Calculated properties

We ran PBEsol on the band of the antisymmetric C-H stretch of CH3 bonded to C (6 modes per cell) at the reacting site after the step O-H* + Hf(OEt)4 → O-Hf(OEt)3* + EtOH on α-cristobalite SiO2(101) with 4.9 single silanols per nm² (1.6 nm² cell) (remark: such values missed their lab check in r2SCAN+rVV10; the product may have lower forms) and found that its intensity-weighted mean harmonic frequency is 3036 cm⁻¹.